formula  space group  case  functional  remark  result
wurtzite AlN  #186  pair made of Y substituting for Al and an Al-site vacancy, charge -1, spin 1, about Cs symmetry, nucleus: Al with 4 N at 1.87 to 1.89 Å, 1.88 Å from the atom with the most spin, mean of 2 alike  HSE06  the sign means little, as η is near 1  ²⁷Al nuclear quadrupole coupling constant (NQCC) 3.22 MHz; asymmetry parameter of the electric-field-gradient (EFG) tensor 0.99
α-Al2O3  R-3c  Tc on Al's site, charge -1, spin 1/2, about C3 symmetry, nucleus: Al with 6 O at 1.87 to 1.98 Å, 2.65 Å from the atom with the most spin  PBEsol on HSE06 geometries  -  ²⁷Al nuclear quadrupole coupling constant (NQCC) 2.27 MHz; spin density integrated over the atom's Voronoi cell 0.009 electrons